uranium ruthenium silicide U2Ru12Si7 (space group P-6), (11-21) surface
functional: RPBE
H adsorption energy (RPBE): -0.75 eV
RPBE adsorption energy of CO: -1.884 eV
energy of adsorption of H minus that of CO using the Hammer–Hansen–Nørskov revised PBE (RPBE) functional: 1.13 eV

bismuth magnesium telluride Bi2MgTe4 (space group R-3m), (0001) surface
functional: RPBE
H adsorption energy (RPBE): 1.42 eV

intermetallic Zr5ZnSn3 (10-10) surface (space group P63/mcm)
functional: RPBE
H adsorption energy (RPBE): -0.90 eV

intermetallic NiAuIn (011) surface (space group Imma)
functional: RPBE
H adsorption energy (RPBE): -0.28 eV
RPBE adsorption energy of OH: 0.22 eV
energy of adsorption of H minus that of OH using the Hammer–Hansen–Nørskov revised PBE (RPBE) functional: -0.50 eV

intermetallic TiAl2 (131) surface (space group Cmmm)
functional: RPBE
H adsorption energy (RPBE): -0.62 eV
RPBE adsorption energy of OH: -1.29 eV
energy of adsorption of H minus that of OH using the Hammer–Hansen–Nørskov revised PBE (RPBE) functional: 0.67 eV

hafnium tantalum nitride HfTa3N6 (space group Ia-3), (111) surface, slab: large
functional: RPBE
H adsorption energy (RPBE): -0.301 eV

YPd6Cd5 (space group P2/m), (001) surface
functional: RPBE
H adsorption energy (RPBE): -0.11 eV

intermetallic Ag5Ga2 (010) surface (space group C2/c)
functional: RPBE
remark: relaxed again to a volume 10% larger than its try's
H adsorption energy (RPBE): 0.28 eV
RPBE adsorption energy of OH: 0.15 eV
energy of adsorption of H minus that of OH using the Hammer–Hansen–Nørskov revised PBE (RPBE) functional: 0.13 eV

Sc6SiS5 (space group C2/m)
functional: RPBE
H adsorption energy (RPBE): 0.25 eV
O adsorption energy (RPBE): -0.98 eV
RPBE adsorption energy of H relative to that of O: 1.23 eV

6H-perovskite Ba3MgRu2O9 (0001) surface, slab: large
functional: RPBE
H adsorption energy (RPBE): -0.70 eV
RPBE adsorption energy of CH3: 0.63 eV
energy of adsorption of H minus that of CH3 using the Hammer–Hansen–Nørskov revised PBE (RPBE) functional: -1.33 eV

intermetallic Nb5Ga13 (191) surface (space group Cmmm)
functional: RPBE
H adsorption energy (RPBE): -0.49 eV
N adsorption energy (RPBE): -1.07 eV
RPBE adsorption energy of H relative to that of N: 0.588 eV

SrPtGe3 (space group I4mm), (100) surface
functional: RPBE
H adsorption energy (RPBE): 0.005 eV
RPBE adsorption energy of CO: -0.63 eV
energy of adsorption of H minus that of CO using the Hammer–Hansen–Nørskov revised PBE (RPBE) functional: 0.64 eV

ZrPdGe (space group Pnma), (210) surface
functional: RPBE
H adsorption energy (RPBE): -0.36 eV

intermetallic HfNb2Re (110) surface (space group Fm-3m)
functional: RPBE
H adsorption energy (RPBE): -0.77 eV

vanadium rhodium germanide V2Rh5Ge (space group Pbam), (201) surface
functional: RPBE
H adsorption energy (RPBE): -0.61 eV
N adsorption energy (RPBE): -0.60 eV
RPBE adsorption energy of H relative to that of N: -0.009 eV

Nb2ReB2 (space group P4/mbm), (201) surface
functional: RPBE
H adsorption energy (RPBE): -0.878 eV

Hf5BN4 (space group I4/m)
functional: RPBE
H adsorption energy (RPBE): -0.08 eV
S adsorption energy (RPBE): -1.78 eV
RPBE adsorption energy of H relative to that of S: 1.70 eV

Cu2CdSiTe3S (010) surface (space group Cm)
functional: RPBE
remark: relaxed again to a volume 8% larger than its try's
H adsorption energy (RPBE): 0.62 eV

intermetallic YNi3Sn2 (30-31) surface (space group P6/mmm), slab: large
functional: RPBE
H adsorption energy (RPBE): -0.59 eV
S adsorption energy (RPBE): -1.76 eV
RPBE adsorption energy of H relative to that of S: 1.17 eV

Zr3SiO (110) surface (space group Cmcm), slab: large
functional: RPBE
H adsorption energy (RPBE): -1.207 eV

zirconium carbide Zr5C4 (space group R-3m), (0001) surface
functional: RPBE
H adsorption energy (RPBE): -1.20 eV

VMo4Ge3 (space group I4/mcm), (110) surface
functional: RPBE
H adsorption energy (RPBE): -0.47 eV

rubidium palladium arsenide RbPd4As2 (space group Cmmm), (010) surface
functional: RPBE
H adsorption energy (RPBE): 0.25 eV
O adsorption energy (RPBE): 0.13 eV
RPBE adsorption energy of H relative to that of O: 0.12 eV

indium titanium nitride InTi3N2 (space group P63/mmc), (10-10) surface
functional: RPBE
H adsorption energy (RPBE): -0.37 eV
RPBE adsorption energy of OH: -1.302 eV
energy of adsorption of H minus that of OH using the Hammer–Hansen–Nørskov revised PBE (RPBE) functional: 0.93 eV

niobium zinc carbide Nb3Zn3C (space group Fd-3m), (111) surface
functional: RPBE
H adsorption energy (RPBE): -1.152 eV

FeCo4 (space group I4/m), (310) surface
functional: RPBE
H adsorption energy (RPBE): -0.43 eV
RPBE adsorption energy of OH: -0.45 eV
energy of adsorption of H minus that of OH using the Hammer–Hansen–Nørskov revised PBE (RPBE) functional: 0.02 eV

intermetallic FeCo3Al2 (01-12) surface (space group P-3m1), slab: large
functional: RPBE
H adsorption energy (RPBE): -0.64 eV
N adsorption energy (RPBE): -0.61 eV
RPBE adsorption energy of H relative to that of N: -0.03 eV

L12 HoAl3
functional: RPBE
H adsorption energy (RPBE): -0.26 eV

thorium nickel silicide ThNi2Si2 (space group I4/mmm), (103) surface
functional: RPBE
H adsorption energy (RPBE): -0.30 eV
S adsorption energy (RPBE): -2.18 eV
RPBE adsorption energy of H relative to that of S: 1.88 eV

intermetallic Mg6CdIn (0001) surface (space group P-6m2)
functional: RPBE
H adsorption energy (RPBE): -0.04 eV

Rh (111) surface
functional: RPBE
H adsorption energy (RPBE): -0.399 eV

Hf3BN2 (space group Cmcm), (010) surface, slab: large
functional: RPBE
H adsorption energy (RPBE): -0.186 eV